Computed values

With r²SCAN molecular dynamics, we obtain for the recoil ejection of Al from the surface of AlN(0001), with three F for every four top Al atoms (kick along the outward normal to the Al atom, which has 3 Al-N and 2 Al-F bonds to the surface and lies 1.69 Å below the highest atom, 1.00 nm² cell at 0 K, one trajectory after a recoil of 18.23 eV) a kinetic energy of the aluminum atom's motion normal to the surface at 4.78 fs into the trajectory of 16.68 eV, a kinetic energy of the aluminum atom's motion normal to the surface at 9.96 fs into the trajectory of 13.07 eV, a kinetic energy of the aluminum atom's motion normal to the surface at 14.83 fs into the trajectory of 10.83 eV, a kinetic energy of the aluminum atom's motion normal to the surface at 21.13 fs into the trajectory of 9.41 eV, a kinetic energy of the aluminum atom's motion normal to the surface at 26.78 fs into the trajectory of 8.21 eV and a kinetic energy of the aluminum atom's motion normal to the surface at 34.02 fs into the trajectory of 7.15 eV.